{"formula": "tetragonal NbGeSb", "sg": "P4/nmm", "xc": "r2SCAN", "electrical resistivity of a square nanowire 8 nm wide at room temperature (r2SCAN) [μΩ cm]": 86.5}
{"formula": "hexagonal LaNiZn", "sg": "P-62m", "xc": "r2SCAN+rVV10", "Wulff shape elongation": 1, "particle flatness (Wulff model)": 1.109, "proportion of the equilibrium particle surface occupied by the dominant facet type [%]": 22, "area-weighted mean surface energy from the Wulff construction [J/m2]": 1.25, "ΔEf (5 nm particle) [eV/atom]": -0.159, "particle sphericity from the Wulff construction": 0.98}
{"formula": "La4Si3", "sg": "I-43d", "xc": "PBEsol", "net spin moment [μB per atom]": 0.0}
{"formula": "Sr6VO8", "sg": "Fm-3m", "xc": "HSE06", "calculated smallest direct band-gap energy Eg,dir [eV]": 3.03}
{"formula": "Pt3B2", "sg": "R-3c", "case": "(0001) surface", "xc": "r2SCAN", "WF [eV]": 5.2}
{"formula": "orthorhombic Y2Pd3Al5", "sg": "Ibam", "xc": "r2SCAN", "modulus of elasticity in shear [GPa]": 42, "Young's modulus E [GPa]": 113}
{"formula": "orthorhombic SrNiSn4", "sg": "Cmcm", "xc": "r2SCAN", "area-weighted mean surface energy from the Wulff construction [J/m2]": 0.46, "proportion of the equilibrium particle surface occupied by the dominant facet type [%]": 31, "particle flatness (Wulff model)": 1.142, "Wulff shape elongation": 1.18, "particle sphericity from the Wulff construction": 0.93, "ΔEf (5 nm particle) [eV/atom]": -0.213}
{"formula": "orthorhombic CuPtPSe2", "sg": "Cmc21", "xc": "r2SCAN+rVV10", "net spin moment [μB per atom]": 0.0}